DFT results

DFT-PBEsol predicts that the point defect Se<sub>V</sub> in trirutile WV<sub>2</sub>O<sub>6</sub> (on 1 of 8 sublattice sites) (remark: doubtful: the cell isn't fully relaxed) has a substitutional energy of 5.81 eV.
DFT-HSE06 predicts that the point defect In<sub>Mg</sub> in MgScZr<sub>2</sub>C (P4/mmm) (on 1 of 8 sublattice sites) has a substitutional energy of -1.66 eV.